marokite (CaMn2O4) / r²SCAN+U / largest atomic moment 3.30 μB / magnetisation 0.00 T / lead of parallel spins over the best other order -33 meV per magnetic atom; vs observed: ordered moment 3.6 μB (orthorhombic, for Mn, 4.2 K)
CdF2 (P42/mnm) / r2SCAN / bulk modulus 68 GPa; vs observed: CdF2 (fluorite, Fm-3m): bulk modulus 105.4 GPa (295 K, adiabatic, ultrasonic pulse)
HfV4O6 (No. 12) / r²SCAN+U / calculated least direct gap 2.39 eV
Ti2SnO5 (P21/m) / r²SCAN+rVV10 / energy of formation -2.9 eV/atom
K3TiMn2As3S (Cm), (010) surface / r²SCAN+rVV10 / surface energy 0.5 J/m2
Ti3V2N5 (10-17) surface (No. 194) / PBEsol / surface energy 2.3 J/m2
Rb4AgCuTiF12 (No. 109) / HSE06 / mean altermagnetic splitting in HSE06 0.094 eV
Zn11Sn3Ge4Sb2Te10 (No. 119) / r²SCAN+rVV10 / density 5.65 g/cm³ / energy above competing phases 16 meV/atom / cohesive energy 2.86 eV/atom
Nb7C2 (C2/m), no spin / r2SCAN / energy of formation -0.4 eV/atom
GeV2O5 (No. 15) / r2SCAN / lead of the best altermagnetic order over the best other -46.6 meV per magnetic atom
FeRu4Si (No. 187), double counting: fixed, kelvin: 600 / r²SCAN+DMFT at 600 K with a fixed double counting / magnetic ions' share of the states at the poorer edge of the gap by DMFT, taken as 0 if there is no gap or a wide band sets it 0.00 %
ZnTiN2 (No. 115) / r2SCAN (remark: the crystal is unstable) / energy given off on taking up O2 6.10 eV per molecule